DFT results

formula, space group, theory, result, experimental value
monoclinic Rh3Re2W, "P2/c, no. 13", DFT-r2SCAN, net magnetization 0.00 Bohr magnetons per atom, -
tetragonal BiSc3Ba, "I4/mmm, no. 139", r2SCAN+rVV10, ρ 5.18 g/cm3; energy relative to the most stable decomposition products 60 meV atom⁻¹; cohesive energy of the solid 3.95 eV/atom; density of states at the Fermi level 0.52 per eV per atom, -
rhombohedral MgLa2SiO6, "R-3, no. 148", DFT-r2SCAN, ρ 6.40 g/cm3; energy relative to the most stable decomposition products 38 meV atom⁻¹; cohesive energy of the solid 6.57 eV/atom, -
(10-17) rhombohedral V5B12 surface, "R-3m, no. 166", DFT-r2SCAN, specific surface energy 3.37 J m⁻², -
CaGa2O4, P21/m, DFT-r2SCAN, calculated electronic band gap 4.17 eV, -
monoclinic BeAc2O4, "P21/c, no. 14", DFT-HSE06, V/N 13.7 Å³ per atom, -
monoclinic Mo2V2C3, "C2/m, no. 12", DFT-r2SCAN, ρ 7.40 g/cm3; energy relative to the most stable decomposition products 63 meV atom⁻¹; cohesive energy of the solid 6.56 eV/atom; density of states at the Fermi level 0.50 per eV per atom, -
rock-salt BaO, -, SCAN, ρ 6.00 g/cm3, "density 5.992 g/cm³ (cubic, single crystal, 298 K)"